Simulation summary

Within scalar-relativistic r2SCAN, an isolated neutral Br–Au atom pair (lowest electronic state found, spin-unrestricted) (remark: spin-contaminated, so the true ground state's may differ) is found to have a number of spin-up minus spin-down electrons with the atoms 0.35 Å apart of 0.00, a number of spin-up minus spin-down electrons with the atoms 0.6 Å apart of 0.00 and a number of spin-up minus spin-down electrons with the atoms 0.7 Å apart of 0.00.
an isolated pair of neutral Ga and Br atoms (lowest electronic state found, spin-unrestricted) was studied in scalar-relativistic r2SCAN, where its number of spin-up minus spin-down electrons with the atoms 0.6 Å apart equals 2, its number of spin-up minus spin-down electrons with the atoms 0.7 Å apart equals 0.00, its number of spin-up minus spin-down electrons with the atoms 0.8 Å apart equals 0.00, its number of spin-up minus spin-down electrons with the atoms 0.9 Å apart equals 0.00, its number of spin-up minus spin-down electrons with the atoms 1 Å apart equals 0.00 and its number of spin-up minus spin-down electrons with the atoms 1.1 Å apart equals 0.00.
Within scalar-relativistic ωB97M-V, an isolated neutral Ca–Nb atom pair (lowest electronic state found, spin-unrestricted) (remark: unlike r2SCAN's) is found to have a number of spin-up minus spin-down electrons with the atoms 0.25 Å apart of 1, a number of spin-up minus spin-down electrons with the atoms 1.8 Å apart of 1 and a number of spin-up minus spin-down electrons with the atoms 2 Å apart of 1.
Within scalar-relativistic r2SCAN, an isolated pair of neutral Sn and Sb atoms (lowest electronic state found, spin-unrestricted) is found to have a number of spin-up minus spin-down electrons with the atoms 1.4 Å apart of 1, a number of spin-up minus spin-down electrons with the atoms 1.5 Å apart of 1, a number of spin-up minus spin-down electrons with the atoms 1.6 Å apart of 1, a number of spin-up minus spin-down electrons with the atoms 1.8 Å apart of 1, a number of spin-up minus spin-down electrons with the atoms 2 Å apart of 1 and a number of spin-up minus spin-down electrons with the atoms 2.2 Å apart of 1.
Within scalar-relativistic r2SCAN, an isolated neutral F–Cd atom pair (lowest electronic state found, spin-unrestricted) is found to have a number of spin-up minus spin-down electrons with the atoms 1.1 Å apart of 1, a number of spin-up minus spin-down electrons with the atoms 1.2 Å apart of 1, a number of spin-up minus spin-down electrons with the atoms 1.3 Å apart of 1, a number of spin-up minus spin-down electrons with the atoms 1.4 Å apart of 1, a number of spin-up minus spin-down electrons with the atoms 1.5 Å apart of 1 and a number of spin-up minus spin-down electrons with the atoms 1.6 Å apart of 1.
Within scalar-relativistic r2SCAN, an isolated neutral Si–Zr atom pair (lowest electronic state found, spin-unrestricted) (remark: spin-contaminated, so the true ground state's may differ) is found to have a number of spin-up minus spin-down electrons with the atoms 2.2 Å apart of 0.00.
Within scalar-relativistic PBE0, an isolated pair of neutral Mg and Ta atoms (lowest electronic state found, spin-unrestricted) (remark: unlike r2SCAN's) is found to have a number of spin-up minus spin-down electrons with the atoms 0.3 Å apart of 1 and a number of spin-up minus spin-down electrons with the atoms 0.6 Å apart of 1.
Within scalar-relativistic r2SCAN, an isolated pair of neutral Mo and Ta atoms (lowest electronic state found, spin-unrestricted) is found to have a number of spin-up minus spin-down electrons with the atoms 0.35 Å apart of 1, a number of spin-up minus spin-down electrons with the atoms 0.4 Å apart of 3, a number of spin-up minus spin-down electrons with the atoms 0.45 Å apart of 1, a number of spin-up minus spin-down electrons with the atoms 0.5 Å apart of 1, a number of spin-up minus spin-down electrons with the atoms 0.6 Å apart of 1 and a number of spin-up minus spin-down electrons with the atoms 0.7 Å apart of 1.
Within scalar-relativistic r2SCAN, an isolated neutral O–W atom pair (lowest electronic state found, spin-unrestricted) (remark: spin-contaminated, so the true ground state's may differ) is found to have a number of spin-up minus spin-down electrons with the atoms 1 Å apart of 0.00, a number of spin-up minus spin-down electrons with the atoms 1.1 Å apart of 0.00, a number of spin-up minus spin-down electrons with the atoms 1.2 Å apart of 0.00, a number of spin-up minus spin-down electrons with the atoms 1.3 Å apart of 0.00, a number of spin-up minus spin-down electrons with the atoms 1.4 Å apart of 0.00 and a number of spin-up minus spin-down electrons with the atoms 1.5 Å apart of 0.00.
an isolated pair of neutral B and C atoms (lowest electronic state found, spin-unrestricted) was studied in scalar-relativistic ωB97M-V (remark: unlike r2SCAN's), where its number of spin-up minus spin-down electrons with the atoms 1 Å apart equals 1.
Within scalar-relativistic Hartree-Fock, an isolated pair of neutral N and Tl atoms (lowest electronic state found, spin-unrestricted) (remark: unlike r2SCAN's) is found to have a number of spin-up minus spin-down electrons with the atoms 1.5 Å apart of 2 and a number of spin-up minus spin-down electrons with the atoms 1.6 Å apart of 2.
Within scalar-relativistic CCSD(T), an isolated neutral Sc–Rh atom pair (lowest electronic state found, spin-unrestricted) (remark: unlike r2SCAN's) is found to have a number of spin-up minus spin-down electrons with the atoms 0.45 Å apart of 2 and a number of spin-up minus spin-down electrons with the atoms 0.5 Å apart of 2.
an isolated neutral B–Y atom pair (lowest electronic state found, spin-unrestricted) was studied in scalar-relativistic r2SCAN, where its number of spin-up minus spin-down electrons with the atoms 0.125 Å apart equals 2, its number of spin-up minus spin-down electrons with the atoms 0.15 Å apart equals 2, its number of spin-up minus spin-down electrons with the atoms 0.2 Å apart equals 2, its number of spin-up minus spin-down electrons with the atoms 0.25 Å apart equals 2, its number of spin-up minus spin-down electrons with the atoms 0.3 Å apart equals 2 and its number of spin-up minus spin-down electrons with the atoms 0.35 Å apart equals 2.
an isolated neutral Na–Pd atom pair (lowest electronic state found, spin-unrestricted) was studied in scalar-relativistic LDA (remark: unlike r2SCAN's), where its number of spin-up minus spin-down electrons with the atoms 0.35 Å apart equals 1 and its number of spin-up minus spin-down electrons with the atoms 0.6 Å apart equals 3.
an isolated neutral Ne–Br atom pair (lowest electronic state found, spin-unrestricted) was studied in scalar-relativistic r2SCAN, where its number of spin-up minus spin-down electrons with the atoms 0.15 Å apart equals 3, its number of spin-up minus spin-down electrons with the atoms 0.2 Å apart equals 3, its number of spin-up minus spin-down electrons with the atoms 0.25 Å apart equals 1, its number of spin-up minus spin-down electrons with the atoms 0.3 Å apart equals 1, its number of spin-up minus spin-down electrons with the atoms 0.35 Å apart equals 1 and its number of spin-up minus spin-down electrons with the atoms 0.4 Å apart equals 1.
an isolated pair of neutral Ar and Ba atoms (lowest electronic state found, spin-unrestricted) was studied in scalar-relativistic r2SCAN (remark: spin-contaminated, so the true ground state's may differ), where its number of spin-up minus spin-down electrons with the atoms 0.3 Å apart equals 2, its number of spin-up minus spin-down electrons with the atoms 0.4 Å apart equals 0.00 and its number of spin-up minus spin-down electrons with the atoms 1.3 Å apart equals 0.00.